When the point defect Sn_Bi in mullite-type Al4Bi2O9 is calculated with the study of a defect (r2SCAN, against HSE06's band edges), the ΔH_f of the defect at E_F = E_VBM + E_g/2 in its most favorable growth limit is 1.55 eV.
We ran the study of a defect (r2SCAN, against HSE06's band edges) on the point defect H_i in Pt4BaAs6 [C2/c, monoclinic] and found that its ΔH_f of the defect at E_F = E_VBM + E_g/2 in its most favorable growth limit is 1.40 eV.
We ran the study of a defect (r2SCAN+rVV10, against HSE06's band edges) on interstitial Al in Mg2CdSeS2 [Cmc21] and found that its ΔH_f of the defect at E_F = E_VBM + E_g/2 in its most favorable growth limit is 2.43 eV and its interstitial formation energy at mid-gap (elemental reference) is 2.00 eV.
We ran the study of a defect (r2SCAN, against HSE06's band edges) on the point defect Fe_Al in YAM (YAM) and found that its ΔH_f of the defect at E_F = E_VBM + E_g/2 in its most favorable growth limit is 0.42 eV.